Simulation summary

compound  space group  system  method  remark  computed bandgap energy [eV]  experiment
AgPAsN  C2  C2 order with 50% unlike pairs  DFT-LDA  doubtful: the cells may differ in a second way, such as a distortion that only some of them made, so their differences needn't come from the stated change  0.00  -
O6PbSn2Zr  P4mm, No. 99  at 5 GPa  DFT-LDA  -  1.78  -
HgKRbSb  P-3m1, No. 164  -  MS-B86bl  -  0.00  -
Ga2In4SSe5  P3m1, No. 156  -1.2% [1-100] uniaxial strain  r2SCAN+D3(BJ)  -  0.96  -
AlFe2Hf  Fm-3m, No. 225  -  rVV10  -  0.00  -
MoNbS6Ti  P3m1, No. 156  -  HSE06+D3(BJ)  -  0.00  -
CdNiOS  P4/nmm  -  DFT (PBEsol)  -  0.00  -
chalcopyrite GeMgP2  -  -  HSE06 hybrid DFT  -  2.12  GeMgP2 (sphalerite, F-43m): band gap = 2.0 eV
BaPb4S5  Immm, No. 71  -  HSE06 hybrid DFT  -  1.62  -
CuP2U  I4/mmm, No. 139  +3% (001) biaxial strain  AM05  -  0.00  -
AgCuF2S2Sr2  P-4m2, No. 115  -  HSE06 hybrid DFT  -  2.48  -
CuHg2AlSe4  I-42m  -  HSE06 hybrid DFT  -  0.85  -
O7P2Si  P6_3/m, No. 176  -1% (0001) biaxial strain  DFT (PBEsol)  -  6.07  -
In2Ga3P4Sb  Cm  +1.2% uniaxial strain along [010]  DFT (PBEsol)  -  0.64  -
HfSe6Zr2  P-31m, No. 162  P-31m-type order, 33% pairs of dissimilar atoms  r2SCAN0  -  1.96  -
Mg3MoN4  Pmn2_1, No. 31  +0.75% (010) biaxial strain  DSH  -  5.05  -
CeInPt4  F-43m, No. 216  -  HSE06 hybrid DFT  -  0.00  band gap = 0 eV (cubic, a metal, no gap)
CdNiPtTi  I-4m2, No. 119  -  r2SCAN meta-GGA  -  0.00  -
HfO8Ti2Zr  Cm, No. 8  -2.4% (001) biaxial strain  HSE06 hybrid DFT  -  4.35  -
Fe5Sn2Si  Cmmm  -  HSE06 hybrid DFT  not the ground state  0.00  -
Fe3GeN  Cmcm, No. 63  -  DFT (PBEsol)  -  0.00  -
HfPd  P4/nmm, No. 129  +3% (110) biaxial strain  optB88-vdW  -  0.00  -
BiF9Ni2  P321, No. 150  -  MS0  -  0.00  -
As4BaGa2MgSr  Cm, No. 8  -  HSEsol  -  0.28  -
Co5Sb5V4  I-4, No. 82  +2% biaxial strain parallel to (100), zero out-of-plane strain  HSE06 hybrid DFT  doubtful: the step to a band edge, which was taken from another method's bands, may not hold here  1.34  -
SSc2Se2  C2/m, No. 12  -  CAM-B3LYP  -  4.20  -
Bi2HfO6Pb  R3, No. 146  using the CaBi2HfO6 cell parameters  HSE06 hybrid DFT  -  3.21  -
Y2BiO2  I4/mmm  -  r2SCAN meta-GGA  -  0.00  band gap = 0 eV (a metal, no gap)
BaCoH6Na  F-43m, No. 216  -  DFT (PBEsol)  -  1.83  -
As2Si2TaV  P4mm, No. 99  +2.4% (110) biaxial strain  r2SCAN+SOC  -  0.00  -
Ba3O9SrTa2  P6_3/m, No. 176  -  HSE06 hybrid DFT  -  5.78  -
MnSb2Sr  P4/nmm, No. 129  -0.75% (001) biaxial strain  PBEsol+DMFT  -  0.00  -